According to PBEsol, for the best-conducting or the mean polarisation, Nb3Cr3N (Fd-3m) (wavelength: 633, thickness: 10) (remark: above a zero of ε1 at 0.30 eV that is too damped to count) has a lowest plasmon energy for the most conductive or the average polarisation of 19.35 eV.